First-principles data

HSE06 predicts that a neutral Nb vacancy in NbAu2Zn3 in P4/mmm (24-atom cell) has a density of states N(E) averaged over approximately E<sub>F</sub> ± 0.4 eV of 0.385 states/eV per atom. GGA-PBEsol predicts that a lithium atom occupying a cobalt lattice site (Li<sub>Co</sub>) in orthorhombic Na<sub>2</sub>CoSe<sub>2</sub> in Ibam, orthorhombic (1 in 6) (remark: not the ground state) has a density of states N(E) averaged over approximately E<sub>F</sub> ± 0.4 eV of 0.618 states/eV per atom, a spin polarisation near the Fermi level of -50.42 %, a total spin magnetic moment of the cell of 15.51 μ_B and a largest on-site spin moment of 2.186 μ_B. BEEF-vdW predicts that HfZrCS in P63mc has a density of states N(E) averaged over approximately E<sub>F</sub> ± 0.4 eV of 0.227 states/eV per atom. GGA-PBEsol gives tetragonal ZrTa<sub>2</sub>Nb<sub>3</sub> in P4/mmm, tetragonal a density of states N(E) averaged over approximately E<sub>F</sub> ± 0.4 eV of 1.429 states/eV per atom. r2SCAN+rVV10 predicts that a neutral selenium antisite on the tin site (Se<sub>Sn</sub>) (site 4 of 4) in trigonal Sn<sub>4</sub>S<sub>6</sub>SeTe in P3m1, trigonal (36-atom cell) has a density of states N(E) averaged over approximately E<sub>F</sub> ± 0.4 eV of 0.155 states/eV per atom. rMS-RPBEl predicts that monoclinic Ti<sub>2</sub>Rh<sub>2</sub>ZnCu in C2/m, monoclinic has a density of states N(E) averaged over approximately E<sub>F</sub> ± 0.4 eV of 0.631 states/eV per atom. HISS predicts that a calcium atom occupying a platinum lattice site (Ca<sub>Pt</sub>) in rhombohedral PtTe in R-3m, rhombohedral (12.5% Ca) has a density of states N(E) averaged over approximately E<sub>F</sub> ± 0.4 eV of 0.376 states/eV per atom. r2SCAN+rVV10 predicts that a tellurium atom occupying a phosphorus lattice site (Te<sub>P</sub>) in tetragonal CaRuFeP<sub>2</sub> in I-4m2, tetragonal (1 in 10) has a density of states N(E) averaged over approximately E<sub>F</sub> ± 0.4 eV of 0.397 states/eV per atom. r2SCAN+rVV10+SOC gives trigonal Ta<sub>10</sub>Ge<sub>7</sub> in P-31m, trigonal a density of states N(E) averaged over approximately E<sub>F</sub> ± 0.4 eV of 0.428 states/eV per atom. r²SCAN predicts that a neutral oxygen interstitial (O<sub>i</sub>) in hexagonal V<sub>5</sub>P<sub>3</sub>N in P6<sub>3</sub>/mcm, hexagonal (36-atom cell) has a density of states N(E) averaged over approximately E<sub>F</sub> ± 0.4 eV of 0.779 states/eV per atom. r²SCAN predicts that an aluminum atom occupying a germanium lattice site (Al<sub>Ge</sub>) in A15 Mo<sub>3</sub>Ge in Pm-3n, cubic (25% Al) has a density of states N(E) averaged over approximately E<sub>F</sub> ± 0.4 eV of 0.477 states/eV per atom. r2SCAN-L gives a tantalum atom occupying a niobium lattice site (Ta<sub>Nb</sub>) in tetragonal Hf<sub>2</sub>NbSb in P4/mmm, tetragonal (12.5% Ta) a density of states N(E) averaged over approximately E<sub>F</sub> ± 0.4 eV of 0.665 states/eV per atom. optPBE-vdW gives orthorhombic Ba<sub>3</sub>Ir<sub>4</sub>Ge<sub>16</sub> in Fmmm, orthorhombic a density of states N(E) averaged over approximately E<sub>F</sub> ± 0.4 eV of 0.443 states/eV per atom. r2SCAN+SOC gives a neutral antimony antisite on the gold site (Sb<sub>Au</sub>) in hexagonal Au<sub>2</sub>Ga<sub>2</sub>Sb in P6<sub>3</sub>/mmc, hexagonal (30-atom cell) a density of states N(E) averaged over approximately E<sub>F</sub> ± 0.4 eV of 0.330 states/eV per atom. BLYP predicts that hexagonal VMoSi in P-62m, hexagonal has a density of states N(E) averaged over approximately E<sub>F</sub> ± 0.4 eV of 0.614 states/eV per atom. BEEF-vdW gives an oxygen atom occupying a nitrogen lattice site (O<sub>N</sub>) (site 4 of 4) in monoclinic Zr<sub>8</sub>N<sub>7</sub> in C2/m, monoclinic (1 in 14) a density of states N(E) averaged over approximately E<sub>F</sub> ± 0.4 eV of 0.384 states/eV per atom.